[PBEsol] Ba2Fe2OSe2F2 [I4/mmm], (100) surface, 4.1 Å film: average nearest-neighbour interatomic distance = 2.340 Å, film thickness (nucleus to nucleus) = 4.711 Å, closest atom–atom distance = 1.989 Å
[AM05] L12 MnNi3 [Pm-3m], Sn substituting for Mn, 25% Sn: electronic density of states near the Fermi level (within about 0.4 eV) = 1.112 states/eV per atom, spin polarization ratio near the Fermi energy = 1.08 %, total spin magnetic moment of the cell = 14.78 μ_B, largest atomic spin magnetic moment = 3.227 μ_B